First-principles data

According to HSE06 hybrid DFT, cubic Fr2KMoCl6 (Fm-3m, no. 225) has a largest unsigned sphere-projected magnetic moment among molybdenum sites of 2.10 Bohr magnetons.
At the HSE06 hybrid DFT level, monoclinic C4H4BrCuO4PS (P21/c, no. 14) shows a largest unsigned sphere-projected magnetic moment among copper sites of 0.77 Bohr magnetons.
At the HSE06 hybrid DFT level, Sr3Nb2MoO9 (P-3m1) shows a largest unsigned sphere-projected magnetic moment among molybdenum sites of 1.42 Bohr magnetons and a largest unsigned sphere-projected magnetic moment among niobium sites of 0.13 Bohr magnetons.
According to HSE06 hybrid DFT, orthorhombic Ce4ON3 (Cmmm, no. 65) has a largest unsigned sphere-projected magnetic moment among cerium sites of 0.91 Bohr magnetons.
At the HSE06 hybrid DFT level, monoclinic AgMgGe2O6 (C2/c, no. 15) shows a largest unsigned sphere-projected magnetic moment among silver sites of 0.53 Bohr magnetons and a largest unsigned sphere-projected magnetic moment among oxygen sites of 0.14 Bohr magnetons.
According to HSE06 hybrid DFT, monoclinic CuNiO2 (C2/m, no. 12) has a largest unsigned sphere-projected magnetic moment among nickel sites of 1.68 Bohr magnetons and a largest unsigned sphere-projected magnetic moment among copper sites of 0.69 Bohr magnetons.
According to HSE06 hybrid DFT, Ca12Co7ScO24 (C2) has a largest unsigned sphere-projected magnetic moment among cobalt sites of 1.84 Bohr magnetons.
At the HSE06 hybrid DFT level, monoclinic CsRb2K2P4 (C2/m, no. 12) shows a largest unsigned sphere-projected magnetic moment among phosphorus sites of 0.10 Bohr magnetons.
At the HSE06 hybrid DFT level, tetragonal Sr2MnO3F (P4/nmm, no. 129) shows a largest unsigned sphere-projected magnetic moment among manganese sites of 3.18 Bohr magnetons and a largest unsigned sphere-projected magnetic moment among oxygen sites of 0.13 Bohr magnetons.
According to HSE06 hybrid DFT, Ca2MoO4 (Pbca) has a largest unsigned sphere-projected magnetic moment among molybdenum sites of 1.02 Bohr magnetons.
At the HSE06 hybrid DFT level, orthorhombic NiInHfSe3 (Cmcm, no. 63) shows a largest unsigned sphere-projected magnetic moment among nickel sites of 0.90 Bohr magnetons.
At the HSE06 hybrid DFT level, Ba2CaMnV2F14 (C2/c) shows a largest unsigned sphere-projected magnetic moment among manganese sites of 4.21 Bohr magnetons and a largest unsigned sphere-projected magnetic moment among vanadium sites of 1.51 Bohr magnetons.